AlCdSbTe (Pmn2₁, #31), elements: metals / r2SCAN meta-GGA / formation energy E_f of the most favorable swap defect between two different elements 0.55 eV
Co₇Fe₉ (Pm3̄m, #221) / r2SCAN meta-GGA / formation energy E_f of the most favorable swap defect between two different elements 0.00 eV
GePdY₂ (P2₁/m, #11) / r2SCAN meta-GGA / formation energy E_f of the most favorable swap defect between two different elements 0.68 eV
Fe₁₄GaGe (P4/mmm, #123) / r2SCAN meta-GGA / formation energy E_f of the most favorable swap defect between two different elements 0.01 eV
Co2MnSn (Fm-3m), elements: metals / r2SCAN meta-GGA / formation energy E_f of the most favorable swap defect between two different elements 0.79 eV
orthorhombic LiMgN / r2SCAN meta-GGA / formation energy E_f of the most favorable swap defect between two different elements 0.53 eV
Ag₂HgS₂Se₂Sn (C2, #5) / r2SCAN+rVV10 / formation energy E_f of the most favorable swap defect between two different elements 0.14 eV
YCu2Al5 (Immm) / r2SCAN meta-GGA / formation energy E_f of the most favorable swap defect between two different elements 0.84 eV
Co₃SnTi₂ (P3̄m1, #164) / r2SCAN meta-GGA / formation energy E_f of the most favorable swap defect between two different elements -0.01 eV
CuS₂Sm (P3m1, #156) / HSE06 hybrid DFT / formation energy E_f of the most favorable swap defect between two different elements 1.08 eV
IrSb₂ (P2₁/c, #14) / r2SCAN meta-GGA / formation energy E_f of the most favorable swap defect between two different elements 4.97 eV
Ba2Al7Si (P4mm), elements: metals / r2SCAN meta-GGA / formation energy E_f of the most favorable swap defect between two different elements 0.05 eV
AuSb₅Tb₆ (C2/m, #12), elements: metals / r2SCAN meta-GGA / formation energy E_f of the most favorable swap defect between two different elements -0.18 eV
CaGe₄Ir₄Li (P4/mmm, #123) / r2SCAN meta-GGA / formation energy E_f of the most favorable swap defect between two different elements -0.15 eV
B₆Fe₃Ni₂₀ (Fm3̄m, #225) / r2SCAN meta-GGA / formation energy E_f of the most favorable swap defect between two different elements 0.62 eV
Mg₂Rh₃Si (Cmmm, #65) / r2SCAN meta-GGA / formation energy E_f of the most favorable swap defect between two different elements 0.16 eV
Cu₂S₃Si (Cmc2₁, #36) / HSE06 hybrid DFT / formation energy E_f of the most favorable swap defect between two different elements 2.89 eV
NaTe₄Y (P4/nbm, #125) / r2SCAN meta-GGA / formation energy E_f of the most favorable swap defect between two different elements 0.99 eV
GaMg₃ (Pm3̄m, #221), elements: metals / r2SCAN meta-GGA / formation energy E_f of the most favorable swap defect between two different elements 0.46 eV
Ag₂GeMgSe₄ (I4̄, #82) / r2SCAN+rVV10 / formation energy E_f of the most favorable swap defect between two different elements 0.27 eV
InGeSe3 (P-31m), elements: metals / r2SCAN meta-GGA / formation energy E_f of the most favorable swap defect between two different elements 1.89 eV
Bi₃OTe₃ (P6₃/m, #176) / r2SCAN+rVV10 / formation energy E_f of the most favorable swap defect between two different elements 1.31 eV
inverse Heusler CoMn₂Si / r2SCAN meta-GGA / formation energy E_f of the most favorable swap defect between two different elements -0.39 eV
BFe₆Si₂ (P6̄2m, #189) / r2SCAN meta-GGA / formation energy E_f of the most favorable swap defect between two different elements 1.15 eV